First-principles data

1. amorphous InGaZnO4, O atom (neighbours In at 2.09 Å (which has 5 O), In at 2.10 Å (5 O), In at 2.14 Å (5 O); 2.63 Å from the defect) at an O vacancy (charge +2; the missing O was bonded to 2 In and 2 Zn; nearest metals Zn at 2.2 Å, In at 2.4 Å, In at 2.4 Å, Ga at 3.0 Å and Zn at 3.5 Å): LAK with a full core hole on r2SCAN geometries (remark: such values missed their lab check; a learned potential made the glass; includes a lasting rearrangement of the glass) oxygen K-edge absorption threshold shift ΔE relative to the same atom in the absence of the defect -0.27 eV, O K-edge XANES centroid shift (same atom, with defect minus without) 0.22 eV